DFT (r2SCAN) gives Tm2CuB4O10 (P21/c, monoclinic) (remark: without LO-TO splitting) a highest zone-center phonon frequency of 1124 cm⁻¹.
DFT (r2SCAN) gives MnGaSn (I4/mmm) (remark: without LO-TO splitting) a highest zone-center phonon frequency of 214 cm⁻¹.
r2SCAN+rVV10 gives NbP2S6 (P1) (remark: without LO-TO splitting) a highest zone-center phonon frequency of 587 cm⁻¹.
DFT (r2SCAN) predicts that lithium beryllium silicate (C222<sub>1</sub>) (remark: without LO-TO splitting) has a highest zone-center phonon frequency of 1005 cm⁻¹.
DFT (r2SCAN) predicts that TaNa<sub>5</sub>O<sub>5</sub> (C2/c) (remark: without LO-TO splitting) has a highest zone-center phonon frequency of 764 cm⁻¹.
r2SCAN+rVV10 predicts that TeOF2 (P21) (remark: without LO-TO splitting) has a highest zone-center phonon frequency of 805 cm⁻¹.
DFT (r2SCAN) gives cesium tetrafluoroarsenate(III) (P2<sub>1</sub>) (remark: without LO-TO splitting) a highest zone-center phonon frequency of 650 cm⁻¹.
DFT (r2SCAN) predicts that YMg2Cr3S8 (R-3m) (remark: without LO-TO splitting) has a highest zone-center phonon frequency of 377 cm⁻¹.